DFT results

When CoPtNiAl [R3m] is calculated with DFT-r2SCAN, the density of states within about 0.2 eV of the Fermi level is 0.677 states/eV per atom, the mean Fermi velocity is 3.628 10⁵ m/s, the spin polarisation near the Fermi level is -32.17 % and the largest spin moment on one atom is 1.607 μB.

When AlCu [P21/m] is calculated with DFT-r2SCAN, the density of states within about 0.2 eV of the Fermi level is 0.242 states/eV per atom and the mean Fermi velocity is 10.27 10⁵ m/s.

We ran vdW-DF2 on a (110)-oriented surface of Ru$_2$NiGeSi$_2$ [P4/mmm] (4.2 Å film) and found that its density of states within about 0.2 eV of the Fermi level is 0.517 states/eV per atom.

We ran DFT-PBEsol on a (110)-oriented surface of Fe$_5$Pt$_3$PdNi [P4mm] (7.5 Å film) and found that its density of states within about 0.2 eV of the Fermi level is 1.038 states/eV per atom, its spin polarisation near the Fermi level is -58.70 % and its largest spin moment on one atom is 3.154 μB.